Calculations on LiMg₂Zr₂TaN₆ in Fdd2 with r²SCAN yield a calculated smallest direct band-gap energy E_g,dir of 0.93 eV.